free-standing Hf₀.₅Zr₀.₅O₂ slab (parent phase: polar orthorhombic Pca21, orientation: (101), cation layers: 8), polar axis c, Hf and Zr in alternate planes, at +3% biaxial strain, with 1 × (OH⁻ added on the positive face and H⁺ added on the negative face) per 39 Å² cell
functional: HSE06 on r2SCAN+rVV10 geometries
remark: not checked against measurements; sensitive to the arrangement of H; the k-mesh can miss a band edge
bulk-based EA of the positively polarized surface: 2.74 eV
electron affinity from the bulk CBM at the negative polar surface: 0.86 eV

Co(CO)₃(NO) adsorption complex on OH-covered amorphous SiO₂, with 4.1 OH groups/nm², coverage 0.69 per nm², intact
functional: rev-vdW-DF2//r2SCAN+rVV10
remark: the same calculation in r2SCAN+rVV10 missed its lab check; one small patch, and a learned potential made the glass; the surface is metastable, as it has a lower form
electronic adsorption energy ΔE_ads, exothermic negative: -0.57 eV